Calculations on orthorhombic Hf4N in No. 64 (pressure: 10 GPa) with MACE-MPA-0 (machine-learned potential) yield a mean atomic volume of 17.5 A^3/atom.

Calculations on tetragonal AlFe2Ir2SnTi2 in No. 115 (-2% uniaxial deformation along [110]) with r²SCAN yield a mean atomic volume of 14.0 A^3/atom.

Calculations on tetragonal Pd6RuZn in No. 123 with MACE-MPA-0 (machine-learned potential) yield a mean atomic volume of 15.0 A^3/atom.

Calculations on ScHfIrCo in F-43m (-1% biaxial strain in the (110) plane) with MACE-MPA-0 (machine-learned potential) yield a mean atomic volume of 16.3 A^3/atom.

With SCAN+rVV10, we obtain for La2InTe in R-3m a mean atomic volume of 34.5 A^3/atom.

With PET-OMat-S (machine-learned potential), we obtain for Au3Ag4 in I4/mmm a mean atomic volume of 18.0 A^3/atom.

With r²SCAN, we obtain for tetragonal Co2MnNi4Pt in No. 123 a mean atomic volume of 11.7 A^3/atom.

With GGA-PBEsol, we obtain for LaIrNbO6 in P-31c a mean atomic volume of 13.7 A^3/atom.